First-principles data

Formula  Symmetry  Case  Method  Remark  Result
cubic Laves phase ScCo2  -  spin polarization neglected  r2SCAN meta-GGA  -  bulk modulus B_0 177 GPa
Sc2Se2S  No. 12  -  r²SCAN+rVV10  -  bulk modulus B_0 58 GPa
EuCu3Fe4O12  Im-3  -  r2SCAN meta-GGA  -  E_f -1.51 eV atom⁻¹
SrSeO3  P21/m  -  derived from diffusion Monte Carlo on cohesion (with LDA's fixed nodes) and from the RPA on formation and cohesion (on r²SCAN's orbitals)  -  cohesive-energy deficit in the random-phase approximation (RPA) 0.17 eV atom⁻¹
Ti3V2Si3(10-12) surface  No. 193  -  r2SCAN meta-GGA  -  surface energy γ 2.39 J/m2
Na3Mn2SbO6  C2/m  -  r²SCAN+U  -  shear modulus G 59 GPa; modulus of elasticity 148 GPa
YPd15Sn4  No. 123  element: Sn  r²SCAN, calibrated  -  tin-119 chemical isomer shift 1.73 mm/s
ScTi2N2  No. 71  -  r2SCAN meta-GGA  -  E_f -1.70 eV atom⁻¹
LiCa2Si2  No. 12  compare: mixture  DFT-LDA  -  LDA equilibrium volume 20.87 A^3/atom; E_f (LDA) -0.500 eV atom⁻¹
copper(II) metavanadate (CuV2O6)  No. 2  -  r²SCAN+U  -  E_f -2.00 eV atom⁻¹
Al2SnGeS6  No. 43  -  G0W0@r²SCAN (with r²SCAN's spin-orbit coupling added)  -  computed E_g^dir (G0W0+SOC) 2.74 eV; computed G0W0+SOC direct–fundamental gap difference 0.00 eV
Pm2O3  Ia-3  -  r2SCAN meta-GGA  -  bulk modulus B_0 137 GPa
potassium hexafluoroiridate(V) (KIrF6)  No. 148  -  r2SCAN meta-GGA  -  shear modulus G 10 GPa; modulus of elasticity 26 GPa
YMoO3  No. 62  -  r²SCAN+U, Reuss's bound at 300 K  -  K_R (300 K, r2SCAN+U) 174.6 GPa
K2Ag2HfTe4  C222  -  r²SCAN+rVV10  -  E_f -0.83 eV atom⁻¹
Ag3BiTe3(10-14) surface  No. 148  -  r2SCAN meta-GGA  perhaps lowered by a distortion  surface energy γ 0.25 J/m2
CoTi2S4  No. 12  -  r2SCAN meta-GGA  -  average volume per atom 16.3 A^3/atom
YCoNi(0 1 1) surface  No. 74  -  r2SCAN meta-GGA  perhaps lowered by a distortion  surface energy γ 1.46 J/m2
Hf2MnB2  No. 127  -  r2SCAN meta-GGA  -  average volume per atom 12.3 A^3/atom
ScAlTe3  Ama2  -  the RPA on a reaction (on r²SCAN's orbitals, with some energies from r²SCAN+rVV10)  with the correction of another form of a product  energy released by reactive uptake of O2 in the random-phase approximation 9.54 eV per molecule
Ca2Ge  Pnma  (001) surface  r2SCAN meta-GGA  -  surface energy γ 0.72 J/m2
NbMo5(1 1 2) surface  No. 65  -  r2SCAN meta-GGA  -  WF 3.76 eV
TiO(SO4)·H2O  No. 19  -  r²SCAN+rVV10  -  bulk modulus B_0 44 GPa
Ca3CoMnO6  No. 15  -  r²SCAN+U  -  maximum magnetic moment on an individual atom 2.58 Bohr magnetons; saturation magnetization 0.00 T; ferromagnetic stabilization energy relative to the lowest competing magnetic order -7 meV per magnetic atom